r²SCAN+rVV10 on r²SCAN geometries run on an extra Mo atom in amorphous SiO2, charge +3, Fermi level at mid-gap, mean over cells' lowest sites (remark: not checked against measurements; a learned potential made the glass) finished: dissolution energy relative to bulk Mo = 7.96 eV, dissolution energy with respect to a free Mo atom = 1.97 eV